Calculated properties

crystal; system; theory; remark; quadrupole coupling C_Q of ¹⁷O [MHz]
amorphous form of InGaZnO4; "O atom (bonded to 1 In, 1 Ga and 2 Zn; 3.18 Å from the defect) at interstitial H (charge +1; as a hydroxyl; nearest metals Zn at 2.3 Å, Zn at 2.3 Å, Zn at 2.5 Å, In at 2.6 Å and Ga at 2.9 Å)"; LAK on r2SCAN geometries; "such values missed their lab check; a learned potential made the glass"; 2.82